Calculated properties

Task: estimate the r²SCAN result for a neutral Ca antisite on the Sr site (CaSr) in SrCaSi [F-43m] (simulation box of 24 atoms).
Answer: calculated width of the largest electronic gap close to EF 0.649 eV and calculated occupied-unoccupied gap 0.649 eV

Task: estimate the r²SCAN+rVV10 result for P substituting for As (PAs) (site 4 of 6) in BaAs2 [Pc] (1 of 24 replaced).
Answer: calculated width of the largest electronic gap close to EF 0.525 eV and calculated occupied-unoccupied gap 0.525 eV

Task: estimate the DD-PBE0 result for Ag substituting for Ca (AgCa) (site 1 of 3) in breyite (monocalcium silicate) (1 of 6 replaced) (remark: doubtful).
Answer: calculated width of the largest electronic gap close to EF 4.152 eV

Q: What does PBEsol+D3(BJ) give for Zn substituting for Cu (ZnCu) in MgCu2SnSe4 [Pmn2_1] (1 of 8 replaced)?
A: The calculated width of the largest electronic gap close to EF is 0.918 eV and the calculated occupied-unoccupied gap is 0.000 eV.